First-principles data

At the DFT-PBEsol level, monoclinic LiAgF2 in Cm (uniaxial strain ∥ [100]: -2.4%) shows a longest distance from F to its first shell of neighbours of 2.060 Å and a mean transverse strain of 1.100 %.
According to rev-vdW-DF2, trigonal MoSn3Se8 in P-3m1 has a formation energy of -0.26 eV per atom.
According to MACE-MPA-0 (machine-learned potential), orthorhombic Ba3HfTi2O9 in Pmm2 ((001)-plane biaxial strain: +1.6%) has an energy relative to the unstrained cell of 6.421 meV/atom and a mean in-plane stress, positive in tension of 4.505 GPa.
According to DFT-PBEsol, Co3Au3PdZn in P4mm has a formation energy of 0.09 eV per atom.
According to DFT-PBE, monoclinic TeSe5 in C2 (at 4.5 gigapascals) has a calculated smallest direct gap of 0.195 eV.
According to DFT-PBEsol, orthorhombic NbMo in Cmm2 ((001)-plane biaxial strain: -1%) has a volume of 16.1 Å³ per atom.
At the PET-OMAD-S (machine-learned potential) level, tetragonal Li2Mg3As2Te in P4/mmm shows a shear modulus (Hill average) of 22.99 GPa, a Young's modulus (Hill average) of 59.41 GPa, an elastic constant C11 of 90.14 GPa, an elastic constant C12 of 46.04 GPa, an elastic constant C13 of 25.98 GPa and an elastic constant C33 of 64.95 GPa.
According to PBE0@PBE, tetragonal ordered HgBr0.5I0.5 in I4mm ((110)-plane biaxial strain: +3%) (remark: doubtful: the k-points may have missed a band edge, or a crossing of bands) has a calculated smallest direct gap of 3.801 eV.
According to DFT-r2SCAN, tetragonal ordered W0.5Mo0.5O3 in P4mm has a lowest optical phonon at the zone centre (negative if imaginary) of -228.8 cm⁻¹.
According to PW91, tetragonal BaLiTeF in P4/nmm has a mean electron effective mass of 0.49 electron masses.
At the MACE-MPA-0+D3(BJ) (machine-learned potential) level, W4S5Se3 in Cm (Cm order with 50% unlike pairs) shows a volume of 18.9 Å³ per atom.
At the MACE-MPA-0 (machine-learned potential) level, NaCl-type RbH ((001)-plane biaxial strain: -3%) shows an energy relative to the unstrained cell of 6.834 meV/atom and a mean in-plane stress, positive in tension of -1.492 GPa.
According to revPBE, hexagonal Zr2V in P-6m2 (remark: doubtful: it includes the strain energy of another functional's geometry) has a formation energy of 0.27 eV per atom.
According to DFT-r2SCAN, WC-type MoN in P-6m2 has a lattice constant a of 2.862 Å, a lattice constant c of 2.841 Å, a density of 9.063 g/cm³, a mean distance to the nearest neighbour of 2.179 Å and a shortest distance from Mo to another atom of 2.179 Å. As measured, it has a = 2.86, c = 2.804 Å (WC type). As measured, MoN (hexagonal) has a density of 9.18 g/cm³ (theoretical (full) density).
At the DFT-PBE level, cubic perovskite BaZrO3 ((001)-plane biaxial strain: -2.25%) shows a lowest optical phonon at the zone centre (negative if imaginary) of 61.29 cm⁻¹ and a mean electronic relative permittivity of 4.869. In experiments on unstrained BaZrO3 (Pm-3m), the electronic permittivity is 4.
According to vdW-DF-C09, tetragonal La3TiAl2O9 in P4/mmm has a volume of 11.3 Å³ per atom.